Simulation summary

Task: estimate the r2SCAN+rVV10 result for rhombohedral chromic sulfide (remark: the magnetic order is undecided).
Answer: net spin moment 0.00 Bohr magnetons per atom

Task: estimate the r2SCAN+U result for Fe4ZnCuO8 (Cm).
Answer: calculated E_g^dir 0.86 eV

Q: What does diffusion Monte Carlo on cohesion (with LDA's fixed nodes) give for rock-salt CaO (Fm-3m)?
A: The DMC atomization energy per atom is 5.53 eV/atom.
Measurements on it find a cohesive energy of 5.51 eV per atom.

Q: What does r2SCAN+U give for TiIn3Cl2F4 (P4/mmm)?
A: The heat of formation is -2.17 eV/atom.

Task: estimate the DFT-r2SCAN result for GeNb2O6 (C2/c).
Answer: heat of formation -2.53 eV/atom

Q: What does DFT-HSE06 give for Cs2CaMgBi2 (Pccm)?
A: The calculated E_g^dir is 1.52 eV.

Q: What does DFT-r2SCAN give for Al5In3Be4S16 (P1)?
A: The r2SCAN electronic dielectric constant is 4.91.

Q: What does DFT-HSE06 give for InSnI3 (Cmcm)?
A: The calculated bandgap is 2.10 eV.